DFT results

Formula  Space group  Case  Functional  Remark  Result
ordered In$_{0.25}$Al$_{0.75}$N  No. 160  -  HSEsol+SOC  -  calculated band gap 2.5 eV
Pt$_4$Rh$_3$Ru$_2$ (100) surface  No. 12  10.9 Å film  DFT-PBEsol  -  work function 5.2 eV
BiLaPt  No. 186  v$_{Pt}^{0}$, 54-atom cell  HSE03  doubtful  electronic density of states near the Fermi level (within about 0.4 eV) 0.296 states/eV per atom
CoRuY$_2$  -  slab model of the (110) surface, about 7 Å thick, with Cu for the outermost Co  DFT-PBEsol  -  average distance from each atom to its closest neighbor 2.808 Å; thickness excluding van der Waals radii 4.805 Å; shortest interatomic distance between a substituted site and the remainder of the film 2.809 Å
L21 GaNi$_2$V  -  W$_{V}$, 1 in 8  DFT-PBEsol  -  ΔE$_{sub}$ 1.0 eV
CsBiSTe  R3m  neutral S vacancy, 28-atom cell, from the pure elements  BLYP+D3  doubtful: it includes the strain energy of another functional's geometry  defect formation energy 3.0 eV
Ti3Pd4  I4/mmm  (101) surface, 9.6 Å film  rev-vdW-DF2  -  electronic density of states near the Fermi level (within about 0.2 eV) 0.770 states/eV per atom
AlGa$_3$Ge$_4$Se$_4$  No. 6  -  HSE06+D3(BJ)  -  calculated band gap 1.2 eV
ordered AlP$_{0.75}$As$_{0.25}$  No. 38  v$_{P}^{0}$ (site 1 of 4), 32-atom cell  DFT (r2SCAN)  doubtful  cell spin magnetic moment 0.999 Bohr magnetons
As$_2$FeRhSr (100) surface  No. 119  6.0 Å film  DFT-PBEsol  -  surface formation energy 1.3 J m-2
Ni4InSn6  I-42m  (001) surface, 14.1 Å film  DFT-PBEsol  -  surface formation energy 0.6 J m-2
K4Ta3NbO12  R-3m  Ca substituting for K (site 1 of 2), 1 in 8  r2SCAN+rVV10+SOC  -  calculated width of the largest electronic gap close to E$_F$ 2.495 eV; calculated occupied-unoccupied gap 0.000 eV